Within rev-vdW-DF2, CH2NC on β-Mo2N(001) with both Mo and N atoms in the terminating layer (remark: the program warned about an electronic state) is found to have a net atoms-in-molecules (AIM) charge of the adsorbate of -1.21 e, a work function change upon adsorption at one adsorbate per 1.08 nm² of 0.01 eV and a highest-frequency harmonic mode of the adsorbate of 3099 1/cm.
Within rev-vdW-DF2, TiI2 on Si-terminated C54-TiSi2(111) is found to have a net atoms-in-molecules (AIM) charge of the adsorbate of 0.30 e, a work function change upon adsorption at one adsorbate per 1.36 nm² of 0.33 eV and a highest-frequency harmonic mode of the adsorbate of 267 1/cm.
BH3 on the (110) surface of molybdenum precovered with 1.7 (CH3)3CN species per nm² (periodic surface cell of 1.75 square nanometres) was studied in rev-vdW-DF2, where its net atoms-in-molecules (AIM) charge of the adsorbate equals -0.75 e, its ΔΦ (after minus before adsorption) equals -0.02 eV and its highest-frequency harmonic mode of the adsorbate equals 2075 1/cm.
Within rev-vdW-DF2, AlHCl(ads) on Al3Ta(110) with Al termination is found to have a net atoms-in-molecules (AIM) charge of the adsorbate of -0.44 e, a work function change upon adsorption at one adsorbate per 1.4 nm² of 0.36 eV and a highest-frequency harmonic mode of the adsorbate of 1267 1/cm.
Within r²SCAN+rVV10, SiH4 adsorbed on fluorinated anatase TiO2(001), with 4.7 terminal F per nm² (undissociated, 0.78 molecules/nm²) (remark: the real surface's reconstruction is left out) is found to have a net QTAIM charge of the adsorbate of 0.02 e and a change in vacuum level on adsorption of -0.11 eV.
Within r²SCAN+rVV10, ZrCl4 adsorbed on hydroxylated monoclinic HfO2(-111), with 2.3 terminal OH, 2.3 bridging OH and 2.3 H2O per nm² (undissociated, 0.76 molecules/nm²) (remark: a bond of the surface opens) is found to have a net QTAIM charge of the adsorbate of -0.16 e and a change in vacuum level on adsorption of 0.96 eV.
Within r²SCAN+rVV10, OH adsorbed on fluorinated wurtzite ZnO(10-10), with 11.9 F per nm² (coverage 0.75 per nm², intact) (remark: the gap nearly closes, so it's sensitive to the cell and method; the surface is metastable, as it has a lower form; a bond of the surface opens) is found to have a net QTAIM charge of the adsorbate of -0.65 e, a change in vacuum level on adsorption of -0.28 eV and a magnitude of the net Hirshfeld spin moment on the adsorbate of 0.00 μ_B.
Within r²SCAN+rVV10, HfCl4 adsorbed on the clean Pt(111) surface (undissociated, 0.94 molecules/nm²) is found to have a net QTAIM charge of the adsorbate of 0.16 e and a change in surface work function due to the adsorbate of 0.05 eV.